First-principles data

Sn3PO4F3 (No. 1), sulfur substituting for oxygen (S_O) (1-fold site), 1 of 12 replaced
functional: HSE
substitution energy: 2.9 eV

In2Ga2P3As (No. 6), neutral gallium-on-arsenic antisite (Ga_As) (next to 3 Ga and 1 In), relative to the pure elements, supercell of 32 atoms
functional: DFT-LDA
remark: doubtful: it includes the strain energy of another functional's geometry
defect formation energy: 1.7 eV